Compound & Case & Theory & Remark & Result \\
\hline
reaction Rh(C2H4)2(Cp)* → Rh(cyclo[CCHCHCHCH])(C2H4)2* + H* on Rh(111) precovered with 1.9 (Cp) per nm² & supercell area of 1.57 nm² & harmonic transition-state theory on optB88-vdW//rev-vdW-DF2 & the same calculation in rev-vdW-DF2 missed its lab check on clean surfaces' barriers; any barrier to entering the layer is left out; may be too fast, as any rise to the separated fragments isn't counted & log10 of the reactive sticking coefficient at 300 °C, neglecting site blocking by the layer 0.0 \\
reaction Ir(EtCp)(cod)* → Ir(cod)* + (EtCp)* on Ir(111) precovered with 3.7 NH per nm² & 1.61 nm² cell, cod: 1,5-cyclooctadiene & harmonic transition-state theory on r2SCAN+rVV10//rev-vdW-DF2 & the same calculation in rev-vdW-DF2 missed its lab check on clean surfaces' barriers; the search may have missed a lower arrangement of the layer; any barrier to entering the layer is left out; the saddle is mainly another motion than the bond's breaking; may be too fast, as any rise to the separated fragments isn't counted & log10 of the reactive sticking coefficient at 300 °C, neglecting site blocking by the layer -4.4 \\
reaction AlH2(acac)* → AlH2* + acac* on Al-terminated θ-CuAl2(001) & acac: acetylacetonate & harmonic transition-state theory on r2SCAN+rVV10//rev-vdW-DF2 & the same calculation in rev-vdW-DF2 missed its lab check on barriers; DFT didn't follow the whole path & log10 γ at 300 °C, γ = reaction probability per gas-surface collision 0.0 \\
reaction Ru(C2H5)Cp(CO)2* → RuCp(CO)2* + C2H5* on Ru(0001) precovered with 7.5 NH per nm² & supercell area of 1.59 nm² & harmonic transition-state theory on RPBE//rev-vdW-DF2 & may be too fast, as any rise to the separated fragments isn't counted & log10 of the reactive sticking coefficient at 300 °C, neglecting site blocking by the layer -25.7 \\
Si$_{2}$H$_{6}$* → SiH$_{3}$SiH$_{2}$* + H* on O-precovered, Si-terminated tetragonal MoSi$_{2}$(112) (12.1 O/nm²) & supercell area of 1.24 nm² & harmonic transition-state theory on r2SCAN+rVV10//rev-vdW-DF2 & the same calculation in rev-vdW-DF2 missed its lab check on clean surfaces' barriers; the layer has a lower arrangement that the search missed; the surface itself rearranges; may include a further rebuilding of the surface & log10 of the reactive sticking coefficient at 300 °C, neglecting site blocking by the layer -7.6 \\
reaction MoCp(CO)2(NO)* → Mo(CO)2(NO)* + (Cp)* on Mo(321) precovered with 1.8 (Cp) per nm² & supercell area of 1.67 nm² & harmonic transition-state theory on RPBE//rev-vdW-DF2 & the barrier may be far too high, as the path may not begin at the reactant's lowest pose; may be too fast, as any rise to the separated fragments isn't counted & log10 of the reactive sticking coefficient at 300 °C, neglecting site blocking by the layer -6.2 \\
dissociation of SiH$_{3}$Cl* into SiH$_{2}$Cl* and H* on the Si-terminated C54 TiSi$_{2}$(111) surface precovered with 10.3 Cl atoms/nm² & supercell area of 1.36 nm² & harmonic transition-state theory on r2SCAN+rVV10//rev-vdW-DF2 & the same calculation in rev-vdW-DF2 missed its lab check on clean surfaces' barriers; the layer has a lower arrangement that the search missed; the surface itself rearranges; counts from the reactant's rearranged layer; the top may be too high, as its layer is in a higher form than the reactant's; may include a further rebuilding of the surface & log10 of the reactive sticking coefficient at 300 °C, neglecting site blocking by the layer -13.4 \\
decomposition of chemisorbed or physisorbed AlHCl$_{2}$ to surface-bound AlHCl and Cl on Al/Ir-terminated IrAl(110) & - & harmonic transition-state theory on rev-vdW-DF2 & this method missed its lab check on barriers & log10 γ at 300 °C, γ = reaction probability per gas-surface collision 0.0 \\
Si$_{3}$H$_{8}$* → SiH$_{3}$SiHSiH$_{3}$* + H* on the Ni/Si-terminated NiSi(010) surface (lattice parameters b < a < c) & - & harmonic transition-state theory on r2SCAN+rVV10//rev-vdW-DF2 & the same calculation in rev-vdW-DF2 missed its lab check on barriers; further bonds break past the saddle & log10 γ at 300 °C, γ = reaction probability per gas-surface collision 0.0 \\